First-principles data

1. Al7Ag2Y3 (C2/m), Ni_Al (6-fold site), substituted fraction x = 1/21: r2SCAN meta-GGA a-axis lattice constant 9.571 Å, cell parameter along the b axis 5.526 Å, lattice parameter c 9.259 Å, average of the 6 shortest interatomic distances from the doping site 2.580 Å, volume change per atom -0.998 %
2. Ni2Co, slab model of the (0001) surface, ~12 Å slab cut parallel to the {111} planes of the cubic parent structure: DFT-LDA net magnetization 1.0 μB per atom
3. KRbSnI6 (Pc): DFT (PBEsol) (remark: doubtful) reciprocal of the direction-averaged inverse hole effective mass 1.533 mₑ
4. TiNb3C2N2 (I4/mmm), Sb substituting for Nb (next to 2 C and 4 N), 1 in 12: r2SCAN+SOC (remark: doubtful: it includes the strain energy of another functional's geometry) ΔE_sub 6.0 eV
5. Ni2WTiHf2Si6 (Cm): PET-OMat-S (machine-learned potential) enthalpy of formation -0.4 eV atom⁻¹
6. (1 0 1)-oriented AlMn surface (P4/mmm), film thickness 12.8 Å: HISS (remark: doubtful) vacuum work function 4.6 eV
7. (0 0 1)-oriented ZnAg2Sc surface (Cmcm), film thickness 9.2 Å: r2SCAN meta-GGA N(E) within ~0.2 eV of EF 0.706 states/eV per atom
8. (1 1 0)-oriented Al2CuRu surface (Fm-3m), film thickness 8.4 Å: r2SCAN meta-GGA surface energy σ 1.5 J m⁻²